First-principles data

Al3In2P3As2 (No. 160); PET-MAD-S 1.6 (machine-learned potential) (remark: without LO-TO splitting); top zone-centre optical mode: 460 1/cm
Sc2S2Se (No. 119); LDA (remark: without LO-TO splitting); top zone-centre optical mode: 387 1/cm
In6PSb5 (No. 164); PBE (remark: without LO-TO splitting); top zone-centre optical mode: 147 1/cm
bismuth niobium telluride (BiNbTe4) (No. 31); PET-OMAD-S (machine-learned potential) (remark: without LO-TO splitting); top zone-centre optical mode: 205 1/cm
Cd4HgSSe4 (R3m); Stillinger-Weber (force field) (remark: without LO-TO splitting); top zone-centre optical mode: 358 1/cm
CdMnSSe (R3m); SevenNet-l3i5 (machine-learned potential) (remark: not the ground state; without LO-TO splitting); top zone-centre optical mode: 199 1/cm
GeSi2C2Sn (No. 119); PET-OMAD-S (machine-learned potential) (remark: without LO-TO splitting); top zone-centre optical mode: 631 1/cm
tin zinc selenide (SnZnSe2) (No. 160); PBE+D3(BJ) (remark: without LO-TO splitting); top zone-centre optical mode: 241 1/cm
lanthanum lutetium oxide (LaLuO3) (No. 11); MACE-MPA-0 (machine-learned potential) (remark: without LO-TO splitting); top zone-centre optical mode: 529 1/cm
Sn2Pb3Se2Te3 (No. 44); PET-OMat-S (machine-learned potential) (remark: without LO-TO splitting); top zone-centre optical mode: 132 1/cm
Co-Pt-Al compound Co2PtAl (No. 139); EAM (force field) (remark: without LO-TO splitting); top zone-centre optical mode: 307 1/cm
MoWGeSi3 (No. 38); SevenNet-0 (machine-learned potential) (remark: without LO-TO splitting); top zone-centre optical mode: 339 1/cm
Pd-Ni compound PdNi (No. 187); EAM (force field) (remark: without LO-TO splitting); top zone-centre optical mode: 248 1/cm
Ni2GeSi (P21/m); PET-OMat-S (machine-learned potential) (remark: without LO-TO splitting); top zone-centre optical mode: 375 1/cm
Sn2CGe (No. 186); PBEsol (remark: without LO-TO splitting); top zone-centre optical mode: 534 1/cm
tantalum vanadium fluoride (TaVF) (No. 8); PET-MAD-S 1.6 (machine-learned potential) (remark: doubtful: it relaxed to a cell whose proportions differ from the given one's by over 8%; without LO-TO splitting); top zone-centre optical mode: 366 1/cm
Pb3SSeTe (Imm2); PET-OMat-S (machine-learned potential) (remark: without LO-TO splitting); top zone-centre optical mode: 162 1/cm
aluminum vanadium carbide (AlVC2) (No. 156); PBE (remark: without LO-TO splitting); top zone-centre optical mode: 775 1/cm
copper indium aluminum oxide (Cu2InAlO4) (No. 12); MACE-MPA-0+D3(BJ) (machine-learned potential) (remark: without LO-TO splitting); top zone-centre optical mode: 675 1/cm
W-Cr compound W6Cr7 (No. 166); PBE (remark: without LO-TO splitting); top zone-centre optical mode: 392 1/cm
GaIn2PAs2 (No. 156); SevenNet-0 (machine-learned potential) (remark: without LO-TO splitting); top zone-centre optical mode: 333 1/cm
CoAuPb4 (I422); SevenNet-l3i5 (machine-learned potential) (remark: without LO-TO splitting); top zone-centre optical mode: 101 1/cm
ordered Ga0.2Al0.8P (No. 44); PBE (remark: without LO-TO splitting); top zone-centre optical mode: 439 1/cm
ruthenium nickel silicide (RuNiSi2) (No. 123); PBEsol (remark: without LO-TO splitting); top zone-centre optical mode: 451 1/cm